First-principles data

crystal; space group; system; functional; remark; result
BaW2TeO9; P21; (001) surface, ending in O over Te; r2SCAN; -; specific surface energy 0.5 J/m^2
FeAs2O; Pmc21; -; r²SCAN+rVV10; -; "exfoliation energy per unit area 20.9 meV/Å^2; per-atom exfoliation energy 54 meV per atom; E_exf (lower-energy stacking) 24.5 meV/Å^2; depth of the monolayer valence band maximum below the vacuum level 4.43 eV; E_vac − E_CBM (monolayer) 3.56 eV"
Sc3Zr2Co2; C2/m; (100) surface plane, top layer a half-occupied layer of Sc, then Sc and Zr; r2SCAN; -; outward displacement of the outermost Sc atoms relative to the slab centre -0.27 angstrom
alpha-quartz silica; P3221; (Zr_{Si} + C_{Si}) complex; HSE06; "C_Si–Zr_Si(-2) has rearranged away from the named sites; the host may rearrange around C_Si–Zr_Si(-2); some electrons of C_Si(-2) may be the host's own; the host may rearrange around C_Si(-2)"; association energy (> 0 is attractive) for Fermi level at the conduction band minimum 2.42 eV
Rh0.767Co0.233Ga; Pm-3m; random substitutional alloy; r2SCAN; -; "⟨dNN(Co–Ga)⟩ 2.54 angstrom; ⟨dNN(Rh–Ga)⟩ 2.59 angstrom"
marcasite-type iron diphosphide; Pnnm; C_{P} defect; r²SCAN with HSE06 band edges; further charges may be stable; "0–0 transition energy for hole capture starting from charge state -1 0.96 eV; Franck–Condon shift for hole capture at charge -1 0.19 eV; ⟨ħω⟩ (h⁺ capture, initial q = -1) 50 meV; lower limit on the Huang–Rhys factor for hole capture by a center of charge -1 3.7; crossing-point barrier for nonradiative multiphonon hole capture by the center in charge state -1 0.80 eV; PL band maximum ħω_max for radiative capture of a VBM hole in charge state -1 0.77 eV"
potassium lutetium sulfide (KLuS2); R-3m; (10-11) surface plane, top layer a half-occupied layer of K, then S; r2SCAN; -; directionally averaged tensile surface stress 0.5 N/m
beta-V3S; -; single indium impurity atom; r2SCAN; it replaces S; "enthalpy of solution at saturation 1.93 eV; ΔV on adding the solute 13.5 Å³ per solute atom"